Simulation summary

rev-vdW-DF2 run on Mo(NH2)F3* dissociation to MoF3* + NH2* on β-Mo2N(001) (Mo/N termination) finished: TS Mo···N distance (bond cleavage) = 3.16 angstrom, imaginary frequency of the transition state (magnitude, rigid slab) = 148 cm^-1, net QTAIM charge on the adsorbate in the transition state = -1.14 e, ΔZPE‡ (forward) = -0.05 eV
rev-vdW-DF2 run on reaction Mo((CH3)3CN)2(N(CH3)2)* → Mo((CH3)3CN)2* + N(CH3)2* on Mo(111) finished: TS Mo···N distance (bond cleavage) = 2.70 angstrom, imaginary frequency of the transition state (magnitude, rigid slab) = 69 cm^-1, net QTAIM charge on the adsorbate in the transition state = -1.41 e, ΔZPE‡ (forward) = -0.04 eV